DFT results

crystal	symmetry	method	result
tetragonal RhIr	P4/mmm, No. 123	r2SCAN	ρλ along the worst axis 3.91 ×10⁻¹⁶ Ω m²
monoclinic Mn₅C₂	C2/c, No. 15	r2SCAN	ρλ along the worst axis 36.4 ×10⁻¹⁶ Ω m²; transport spin polarization Pt -14 %